Calculated properties

[DFT (PBEsol)] Co₃Pt₄Sn₄ in P3m1: average DOS within approximately ±0.4 eV of the Fermi level = 0.812 states/eV per atom, spin polarization near the Fermi level = -8.92 %, max. atomic spin moment ms = 0.546 μB
[optB88-vdW] Co₂Ni₃Si₁₀ in I4/mmm: average DOS within approximately ±0.4 eV of the Fermi level = 0.215 states/eV per atom
[WC] Ti₂Ni in Fd3̄m (remark: doubtful: the average over energy may be far from the value at the Fermi level itself, and can even change the other way): average DOS within approximately ±0.4 eV of the Fermi level = 1.467 states/eV per atom
[DFT (PBEsol)] TaW₂Mo₂C₅ in P3m1, strained +1.5% in shear between [0001] and [11̄00]: average DOS within approximately ±0.4 eV of the Fermi level = 0.290 states/eV per atom, E(ε) − E(0) = 1.841 meV per atom, τ_shear = 3.769 GPa
[r2SCAN meta-GGA] VSiC₂ in P3m1, in the ferromagnetic phase: average DOS within approximately ±0.4 eV of the Fermi level = 0.366 states/eV per atom, spin polarization near the Fermi level = 65.28 %, max. atomic spin moment ms = 0.900 μB
[DFT (PBEsol)] Ni₂HgSn in P6̄m2: average DOS within approximately ±0.4 eV of the Fermi level = 0.598 states/eV per atom
[revPBE] Hf₃Nb₂WN₆ in Cmmm: average DOS within approximately ±0.4 eV of the Fermi level = 0.436 states/eV per atom
[DFT (PBE)] Nb₃VO₈ in P2/m: average DOS within approximately ±0.4 eV of the Fermi level = 0.493 states/eV per atom, spin polarization near the Fermi level = 34.94 %, max. atomic spin moment ms = 1.836 μB
[optB88-vdW] W₃MoGeSi₇ in Pmm2, strained +2.25% in shear between [001] and [010]: average DOS within approximately ±0.4 eV of the Fermi level = 0.162 states/eV per atom, E(ε) − E(0) = 3.886 meV per atom, τ_shear = 3.901 GPa
[PBE+D3(BJ)] Mo3ReS6Se2 in P3m1, +3% shear strain between [1-100] and [11-20]: average DOS within approximately ±0.4 eV of the Fermi level = 0.219 states/eV per atom, E(ε) − E(0) = 3.934 meV per atom, τ_shear = 2.396 GPa
[r2SCAN meta-GGA] Al₄Zr₂C₅ in R3̄m, biaxially strained by +0.75% in the (0001) plane: average DOS within approximately ±0.4 eV of the Fermi level = 0.151 states/eV per atom, E(ε) − E(0) = 1.972 meV per atom, average in-plane normal stress (+ tensile, − compressive) = 3.512 GPa
[optB88-vdW] MoReTe4 in C2/m: average DOS within approximately ±0.4 eV of the Fermi level = 0.388 states/eV per atom
[DFT (PBE)] Ti3NbO8 in P2/m, -3% biaxial strain in the (100) plane (remark: doubtful): average DOS within approximately ±0.4 eV of the Fermi level = 0.277 states/eV per atom
[revPBE] MoTiSe3Te in P21/m, on the lattice of HfTiSe3Te: average DOS within approximately ±0.4 eV of the Fermi level = 0.433 states/eV per atom
[r2SCAN+rVV10] Re₂WMoTe₈ in Pm: average DOS within approximately ±0.4 eV of the Fermi level = 0.361 states/eV per atom
[DFT (PBEsol)] NbV₃O₈ in Cm, ferromagnetic (010) planes stacked antiferromagnetically: average DOS within approximately ±0.4 eV of the Fermi level = 0.433 states/eV per atom, max. atomic spin moment ms = 1.079 μB, energy relative to the solution obtained from ferromagnetic initial spins = 11.81 meV per V atom